{"formula": "Pb4IF7", "sg": "Cmcm", "xc": "DFT-r2SCAN", "remark": "has imaginary modes; without LO-TO splitting", "highest zone-center phonon frequency [cm-1]": 368}
{"formula": "AlGaSe₃", "sg": "Cmc2₁, No. 36", "xc": "r2SCAN and r2SCAN+rVV10", "static dielectric constant": 10.9}